Computed values

Compound & Space group & Case & Functional & Result & measured \\
\hline
ZnGaInO4 & R3m, No. 160 & - & HSEsol & theoretical largest energy gap near the Fermi level 2.668 eV; theoretical E_gap (HOMO-LUMO) 2.668 eV & ZnGaInO4 (phase not stated): band gap 3.4 eV \\
CrO3 & Ama2, No. 40 & vanadium substituting for chromium, 12.5% V substitution & PBE+D3(BJ) & theoretical largest energy gap near the Fermi level 1.347 eV; theoretical E_gap (HOMO-LUMO) 0.512 eV & undoped CrO3 (Ama2): optical gap 2.0 eV (crystalline) \\
AlInCdO4 & Imma, No. 74 & - & LDA & theoretical largest energy gap near the Fermi level 1.284 eV; theoretical E_gap (HOMO-LUMO) 1.284 eV & - \\
ThTe2I2 & C2/m, No. 12 & neutral tellurium vacancy (V_Te) (site 2 of 2), cell size N_atoms = 30 & HSEsol & theoretical largest energy gap near the Fermi level 1.645 eV; theoretical E_gap (HOMO-LUMO) 1.645 eV & - \\
PbSi3O8 & C2, No. 5 & neutral interstitial fluorine atom (F_i), cell size N_atoms = 24 & mBJ & theoretical largest energy gap near the Fermi level 4.437 eV; theoretical E_gap (HOMO-LUMO) 3.401 eV & - \\
TiZrPb2O6 & Pmm2, No. 25 & - & PBE+U & theoretical largest energy gap near the Fermi level 2.458 eV; theoretical E_gap (HOMO-LUMO) 2.458 eV & - \\
Mo2SSe3 & P3m1 & - & PBE & theoretical largest energy gap near the Fermi level 0.679 eV; theoretical E_gap (HOMO-LUMO) 0.679 eV & - \\
quartz (SiO2) & P3221, No. 154 & nitrogen substituting for oxygen (N_O), 1 in every 18 substituted & HSE06@PBE & theoretical largest energy gap near the Fermi level 3.592 eV; theoretical E_gap (HOMO-LUMO) 2.830 eV; net magnetic moment of the simulation cell (spin only) 1 μB; largest atomic spin magnetic moment 0.284 μB & undoped SiO2 (α-quartz, P3121): band gap 8.9 eV \\